Calculated properties

Fe₃C [P6₃22] by PBEsol+DMFT => max. long-lived d moment (PM state) 1.101 μ_B, largest instantaneous d-shell magnetic moment 2.050 μ_B, effective mass enhancement 2.581